Calculated properties

ordered MgSn0.5Ge0.5N2 in Pc
functional: DFT (PBEsol)
electron effective mass: 0.20 electron masses

Ge2SeTe, sheet, +0.5% biaxial strain in its plane
functional: DFT (r2SCAN)
remark: doubtful
electron effective mass: 0.14 electron masses

calcite-type ScBO3 in R-3c, +1.2% shear strain between [0001] and [1-100]
functional: vdW-DF-cx
remark: doubtful
electron effective mass: 1.39 electron masses

ordered Sn0.1Si0.4Ge0.5 in I-4, uniaxially strained by +1.6% along [001], zero transverse strain
functional: DFT (PBEsol)
electron effective mass: 0.26 electron masses

InAlO3 in Cm, under uniaxial strain of -1.5% in the [001] direction
functional: PW91
electron effective mass: 0.25 electron masses

HfTiO4 in P21/m
functional: DFT (PBEsol)
electron effective mass: 1.41 electron masses

InSbSe3 in R3m, +1.5% biaxial strain in the (0001) plane
functional: DFT (LDA)
electron effective mass: 0.33 electron masses

ordered YGa0.5Al0.5N2 in Cm
functional: DFT (PBE)
electron effective mass: 0.20 electron masses

InBAl2As4 in Pm
functional: rev-vdW-DF2
remark: doubtful
electron effective mass: 0.25 electron masses

Cs2Al2SO3 in R-3m, +1.5% biaxial strain in the (0001) plane
functional: GLLB-SC
electron effective mass: 0.39 electron masses

CsLuTi2O6 in Amm2, external pressure of 6 GPa
functional: DFT (r2SCAN)
electron effective mass: 1.45 electron masses

HfZr2S6 in P-3m1
functional: rev-vdW-DF2
electron effective mass: 0.61 electron masses

Ge2Bi2Te5 in Cm
functional: GLLB-SC
electron effective mass: 0.12 electron masses

SnO in Cmc21
functional: DFT (LDA)
remark: doubtful: it relaxed to a cell whose proportions differ from the given one's by over 8%
electron effective mass: 0.28 electron masses

Na2PtC2 in P-3m1
functional: DFT (PBEsol)
remark: doubtful: the gap is so narrow that the bands may be inverted
electron effective mass: 0.14 electron masses

Sb2SeTe2, sheet
functional: DFT (PBEsol)
electron effective mass: 0.10 electron masses

HfZr2SiO8 in Amm2
functional: DFT (r2SCAN)
electron effective mass: 0.86 electron masses

CsScMo2O8 in P-3m1, +1% uniaxial strain along [1-100]
functional: DFT (r2SCAN)
electron effective mass: 1.16 electron masses

ScInAl2N4 in P3m1
functional: DFT (PBE)
electron effective mass: 0.28 electron masses

LaBiAl2O6 in P-3m1
functional: DFT (r2SCAN)
electron effective mass: 0.48 electron masses

ZrHf2SiO8 in Pm
functional: DFT (r2SCAN)
electron effective mass: 0.75 electron masses

Ga5Al3N8 in P3m1, +1% uniaxial strain along [1-100]
functional: DFT (PBEsol)
electron effective mass: 0.22 electron masses

W3MoSe4Te4 in Pmm2, -2% uniaxial strain along [001]
functional: PBE+D3(BJ)
electron effective mass: 0.55 electron masses

Janus SnSSe in P3m1, under uniaxial strain of +3.6% in the [11-20] direction
functional: PBE+D3(BJ)
electron effective mass: 0.32 electron masses